DFT results

- aminated monoclinic HfO2(001), with 3.8 bridging NH2 and 3.8 bridging OH per nm², C atom (bonded to H and 2 O) of intact adsorbed HCOOH, coverage 0.95 per nm²: HSE06 ΔSCF on r2SCAN+rVV10 geometries (remark: its lab check passed, but had no case like this; the surface is metastable, as it has a lower form; at best metastable, as a reacted form is lower; less sure, as electrons probably drifted into a level that the hole pulls down) core-level C 1s binding energy (from the vacuum level of the adsorbate-free surface, calibrated to one measured line) 294.38 eV
- a-Al2O3 (7.2 OH/nm²), C atom (bonded to H, O and 2 C; one of 4 alike) of intact adsorbed Ti(OiPr)4, adsorbed at a surface density of 0.45 × 10¹⁴ per cm²: HSE06 ΔSCF on r2SCAN+rVV10 geometries (remark: its lab check passed, but had no case like this; one small patch, and a learned potential made the glass; the surface is metastable, as it has a lower form; a bond of the surface opens) core-level C 1s binding energy (from the vacuum level of the adsorbate-free surface, calibrated to one measured line) 291.75 eV
- (0001) surface of β-Si3N4 with NH2 and NH coverages of 6.0 and 6.0 nm⁻², C atom (in a molecule with no bond to the surface; bonded to N and 2 C; C-N 1.37 Å, C-C 1.40 to 1.41 Å) of intact adsorbed benzotriazole, adsorbed at a surface density of 0.67 × 10¹⁴ per cm²: r2SCAN ΔSCF on r2SCAN+rVV10 geometries (remark: its lab check passed, but had no case like this) core-level C 1s binding energy (from the vacuum level of the adsorbate-free surface, calibrated to one measured line) 289.60 eV